{"compound": "reaction Rh(EtCp)(cod)(g) + 15 NH3(g) → Rh(s) + 15 HCN(g) + 51/2 H2(g)", "system": "cod: 1,5-cyclooctadiene", "method": "rev-vdW-DF2", "remark": "this method missed its lab check, putting depositions too far uphill", "reaction energy without zero-point or thermal corrections [eV]": 33.16, "free energy change of the reaction at 200 °C, 1 bar of each gas [eV]": 11.31, "free energy change of the reaction at 300 °C, 1 bar of each gas [eV]": 7.99, "free energy change of the reaction at 400 °C, 1 bar of each gas [eV]": 4.60}
{"compound": "the reaction MoF5(g) + 5/6 B2H6(g) → Mo(s) + 5/3 BF3(g) + 5/2 H2(g)", "method": "optB88-vdW//rev-vdW-DF2", "remark": "this method missed its lab check, putting depositions too far uphill", "reaction energy without zero-point or thermal corrections [eV]": -4.41, "free energy change of the reaction at 200 °C, 1 bar of each gas [eV]": -5.76, "free energy change of the reaction at 300 °C, 1 bar of each gas [eV]": -6.00, "free energy change of the reaction at 400 °C, 1 bar of each gas [eV]": -6.23}
{"compound": "the reaction Ir(EtCp)(cod)(g) + 81/4 O2(g) → Ir(s) + 15 CO2(g) + 21/2 H2O(g)", "system": "cod: 1,5-cyclooctadiene", "method": "r2SCAN+rVV10//rev-vdW-DF2", "remark": "this method missed its lab check, putting depositions too far uphill", "reaction energy without zero-point or thermal corrections [eV]": -83.01, "free energy change of the reaction at 200 °C, 1 bar of each gas [eV]": -85.35, "free energy change of the reaction at 300 °C, 1 bar of each gas [eV]": -85.93, "free energy change of the reaction at 400 °C, 1 bar of each gas [eV]": -86.52}
{"compound": "the reaction RuH2(PF3)4(g) + 4 N2O(g) → Ru(s) + 4 POF3(g) + H2(g) + 4 N2(g)", "method": "optB88-vdW//rev-vdW-DF2", "remark": "this method missed its lab check, putting depositions too far uphill", "reaction energy without zero-point or thermal corrections [eV]": -10.40, "free energy change of the reaction at 200 °C, 1 bar of each gas [eV]": -13.22, "free energy change of the reaction at 300 °C, 1 bar of each gas [eV]": -13.75, "free energy change of the reaction at 400 °C, 1 bar of each gas [eV]": -14.28}